r2SCAN meta-GGA gives monoclinic BaSr5Zr6(BO3)12 (C2) a volume of 12.4 Å³/atom. r2SCAN meta-GGA gives the (111) surface of Cu2NbSbO6 (C2/m) (remark: may be polar) a surface energy of 0.76 J/m2. r2SCAN meta-GGA predicts that monoclinic Cu4ZrTi2O8 (P2/m) has a shear modulus of 34 GPa and a Young's modulus of 94 GPa. r2SCAN meta-GGA gives hexagonal InMo2N3 (P-6m2) a formation energy of -0.46 eV/atom. r2SCAN meta-GGA gives Li2B3O4N (Cmc21) an energy above competing phases of 84 meV/atom. r2SCAN meta-GGA gives BaSrBi2OSe4 (P21/m) a formation energy of -1.49 eV/atom. r2SCAN meta-GGA predicts that monoclinic La6O8(O2) (C2/m) has a density of 6.28 g/cm³, an energy above competing phases of 31 meV/atom and a cohesive energy of 6.70 eV/atom. r²SCAN+U predicts that monoclinic BaCuB2O5 (C2) has a formation energy of -2.49 eV/atom.